Computed values

crystal, space group, system, theory, remark, result
ZrAl₄₈Ge₁₁O₉₆, C2/m, -, r²SCAN, -, theoretical energy gap 4.57 eV
ScAlCO, P63mc, -, G0W0 from r2SCAN, -, quasi-particle gap from single-shot GW 2.57 eV
FeZrP, Pnma, -, GGA-PBEsol, -, modulus of rigidity (G) 131 GPa; Young modulus 328 GPa
ZnAg₂SiTe₄, I4̄, "gap: HSE06, wavelength: 589, thickness: 500", r2SCAN with independent particles and HSE06's gap, -, polarization-dependent absorption edge shift 0.17 eV; abs. coeff. (589 nm) 5.05 per μm; photovoltaic efficiency limit for an absorber thickness of 500 nm 26.8 %; IPA optical dielectric constant 8.66
AuCu₇P₁₆, P1, -, r²SCAN, -, formation energy -0.15 eV per atom
Ga₂Ba₃O₆, Ccce, -, r²SCAN, -, mass per unit volume 6.07 g/cc; energy above the convex hull of competing phases 65 meV/atom; E_coh per atom 5.18 eV per atom
VZrO₄, P2/c, "(101) surface, against: CdTe", r2SCAN+rVV10, -, ionization potential (semilocal DFT) 4.16 eV; depth of the conduction band minimum below the vacuum level in semilocal DFT 3.88 eV
Mg₂Si₅N₈, Cc, -, evGW0 from r2SCAN, -, smallest direct gap from eigenvalue self-consistent GW0 5.72 eV
Co8Ni3, C2/m, "double counting: fixed, kelvin: 600", r2SCAN+DMFT at 600 K with a fixed double counting, -, "minimum of the magnetic-ion character at the VBM and at the CBM (DMFT, 0 if gapless or if the gap is set by a wide band) 0.00 %"
Ga₆Sr₄O₁₂Te, I4̄3m, -, r²SCAN, -, net spin moment 0.00 μB/atom
monoclinic MoY₂O₆, -, nickel interstitial defect, "r2SCAN, against HSE06's band edges", -, donor level below the CBM 0.75 eV; deepest defect level measured from the nearest band edge 1.01 eV
HoNa₃I₆, C2, -, r2SCAN+rVV10, 4f moments left out, net spin moment 0.00 μB/atom
Sn₅Sr₃Li₂, Cmcm, (010) surface, r²SCAN, -, "Ead (intact NH₃, r2SCAN) -0.62 eV"
SrHf3N4, R-3m, -, r²SCAN, -, bulk modulus 214 GPa
Al₃MgSc₅, P6₃/mcm, -, r²SCAN, the magnetic order is undecided, largest atom-resolved magnetic moment 0.21 μB; μ_0M_s 0.08 T; absolute value of the spin polarization at EF 49 %; energy of the lowest non-ferromagnetic order relative to the ferromagnetic state 1 meV per magnetic atom
Nb₂TaB₄, Immm, (112) surface, GGA-PBEsol, -, E_vac − EF 4.40 eV
rock-salt LaAs, -, -, r2SCAN+rVV10, -, elongation of the equilibrium crystal shape 1; equilibrium morphology flatness 1; dominant facet family's share of the equilibrium crystal shape (ECS) area 100 %; surface energy weighted by Wulff facet area fractions 0.775 J m-2; energy of formation for a particle 5 nanometres in size -1.622 eV per atom; Wulff crystal sphericity 0.81
InAg₂BS₄, I4̄, -, HSE, -, theoretical energy gap 2.15 eV
InAg₂BSe₄, I4̄, -, r²SCAN, -, atomic volume 23.5 Å3/atom
Hg₂SrTe₃, Cc, -, r2SCAN+rVV10, -, net spin moment 0.00 μB/atom
B2 FeSi, -, neutral vacancy on the iron sublattice, r²SCAN, -, total magnetic moment change ΔM upon vacancy formation 0.00 μB
CoTiGe, P6̄2m, -, r²SCAN, -, modulus of rigidity (G) 85 GPa; Young modulus 219 GPa
Be₁₅Ni₈Hf₆, Fm3̄m, -, r²SCAN, -, formation energy -0.42 eV per atom
BaLaGa3O7, Cmm2, -, r²SCAN, -, theoretical energy gap 4.00 eV